Computed values

With DFT-HSE06, we obtain for Al<sub>3</sub>NO<sub>3</sub> (R-3m) a calculated lowest direct bandgap of 5.856 eV.

Calculations on YTiZr (P3m1) with RPA@r2SCAN (remark: doubtful: it includes the strain energy of another functional's geometry) yield a formation energy of 0.25 eV atom⁻¹.

With Stillinger-Weber (force field), we obtain for HgZnSe<sub>2</sub> (Cm) (at 1 GPa) a lowest ω<sub>opt</sub>(Γ) (< 0 if imaginary) of 50.59 1/cm.

With DFT-r2SCAN, we obtain for Ti<sub>2</sub>Si<sub>3</sub>C<sub>5</sub> (P3m1) (remark: doubtful) a lattice thermal conductivity in the c direction at room temperature of 28.06 W/m·K.

Calculations on Mg3STe2 (P-3m1) with WC yield a direction-averaged hole mass m<sub>h</sub> (harmonic mean) of 0.321 m₀.

Calculations on AlGaNP (P1) (+2.25% uniaxial strain along [100]) with mBJ (remark: doubtful: the gap is so narrow that the bands may be crossed or inverted) yield a calculated lowest direct bandgap of 0.033 eV.

With DFT-PBEsol, we obtain for RuSe<sub>2</sub> (P4<sub>2</sub>/mnm) a mean density of states in a window of roughly ±0.2 eV centred on E<sub>F</sub> of 0.479 states/eV per atom.

With DFT-HSE06, we obtain for Y<sub>6</sub>Co<sub>4</sub>NiPd (I4/mmm) a calculated E<sub>g</sub> of 0.00 eV.

With revTPSS, we obtain for TiPtPdZn (I-4m2) a calculated E<sub>g</sub> of 0.00 eV.

Calculations on Ag2Ga2SeSTe2 (C2) ((001) in-plane biaxial strain of +1%) with DFT (LDA) yield a volume of 25.4 Å^3/atom.

With DFT-PBEsol, we obtain for MgCd2AsClI2 (Pm) (remark: doubtful) a low-frequency dielectric constant of 8.6.

Calculations on Ga<sub>2</sub>AlNP<sub>2</sub> (I-4m2) (-1.2% biaxial strain in the (001) plane) with SCAN0 yield a calculated E<sub>g</sub> of 2.29 eV.

Calculations on Sr<sub>3</sub>SSe<sub>2</sub> (P-3m1) (+0.5% uniaxial strain along [1-100]) with optB86b-vdW yield a strain-induced change in total energy of 0.131 meV/atom and an axial stress under uniaxial loading (tensile positive) of 0.332 GPa.

With DD-RSH-CAM+SOC, we obtain for BaIn<sub>2</sub>P<sub>2</sub> (P6<sub>3</sub>/mmc) a calculated lowest direct bandgap of 0.636 eV.

Calculations on Pd (Fm-3m) (+3.6% uniaxial strain along [110], other dimensions held) with AM05 yield a mean density of states in a window of roughly ±0.2 eV centred on E<sub>F</sub> of 2.244 states/eV per atom, a ⟨v<sub>F</sub>⟩ of 2.899 10⁵ m/s, a ħω_p (directional average) of 7.293 eV, an orientationally averaged ρλ figure of merit of 4.190 10⁻¹⁶ Ω m², a strain-induced change in total energy of 14.89 meV/atom and an axial stress under uniaxial loading (tensile positive) of 8.531 GPa. In experiments on unstrained Pd (Fm-3m), the plasma energy is 6.5 eV (crystalline, Drude range up to 0.16 eV, damping 0.16 eV, optical).

Calculations on MgPb<sub>5</sub> (P-62m) with DFT-HSE06 yield a formation energy of 0.01 eV atom⁻¹.

Calculations on Fr2NaGaF6 (Fm-3m) (on the lattice of Fr2NaInF6) with DFT-HSE06 yield a lowest ω<sub>opt</sub>(Γ) (< 0 if imaginary) of 54.11 1/cm.

With PET-OMAD-S (machine-learned potential), we obtain for TiTa<sub>2</sub>CN<sub>2</sub> (P-3m1) a single-crystal elastic constant C44 of 192.1 GPa, a VRH Poisson's ratio of 0.290, a v<sub>L</sub> (polycrystal) of 6.320 km/s, an isotropic aggregate V<sub>S</sub> of 3.436 km/s and a Debye temperature from elastic constants of 524.6 K.

With PET-OMat-S (machine-learned potential), we obtain for Pb<sub>4</sub>SSe<sub>2</sub>Te (R3m) (+3% biaxial strain in the (11-20) plane, other dimensions held) a strain-induced change in total energy of 11.93 meV/atom and an avg. in-plane stress (+ = tension) of 1.843 GPa.

With DFT-r2SCAN, we obtain for YOsGe<sub>3</sub> (I4mm) a lowest ω<sub>opt</sub>(Γ) (< 0 if imaginary) of 88.18 1/cm.

Calculations on ScHfCuZn (P4mm) with AM05 (remark: doubtful) yield a ⟨v<sub>F</sub>⟩ of 1.944 10⁵ m/s.

Calculations on BiRhF6 (R-3) with DFT-PBEsol (remark: without LO-TO splitting) yield an ω<sub>max</sub>(Γ) of 553 1/cm.

Calculations on HfRhCo<sub>4</sub> (F-43m) (on the lattice of NbRhCo4) with r2SCAN+rVV10 yield a mean density of states in a window of roughly ±0.2 eV centred on E<sub>F</sub> of 0.852 states/eV per atom, a spin polarization around the Fermi energy of -55.87 % and a largest local magnetic moment (spin contribution) of 1.792 μB.

With DD-r2SCANH, we obtain for gamma-CuBr (F-43m) (at 0.5 GPa) a calculated E<sub>g</sub> of 1.72 eV. As measured, CuBr (γ, F-43m) at ambient pressure has a band gap of 2.91 eV (298 K, direct).